{"compound": "Li4Ba2SrCaP4", "space_group": "C2/m", "system": "+0.75% uniaxial strain along [100]", "method": "hybrid DFT (HSE06)", "calculated minimum direct band gap [eV]": 1.684, "strain energy Es [meV atom⁻¹]": 0.218, "uniaxial stress (tension positive) [GPa]": 0.463}
{"compound": "GeIBr2", "space_group": "C2/m, no. 12", "system": "external pressure of 1 GPa", "method": "HSE06+D3", "lattice constant a [Å]": 6.908, "cell length b [Å]": 11.47, "lattice parameter c [Å]": 7.810, "mass per unit volume [g/cm³]": 4.106, "average nearest-neighbor distance [Å]": 2.339, "min. Ge–1NN distance [Å]": 2.291}